[TeO(C₃H₂O₄)(OH)₄]²⁻ dissolved in water, octahedral, singlet, ligand bound by 1 carboxyl O; ligand, in any protonation state: malonate / ωB97M-V/SMD//B3LYP-D4 with no outer waters / partial charge on Te from IAO population analysis: 2.77 e / malonate group charge from IAO analysis: -1.50 e / q_IAO(O_oxo): -1.16 e / average net charge per OH⁻ ligand from IAO population analysis: -0.53 e / max q_IAO(H): 0.406 e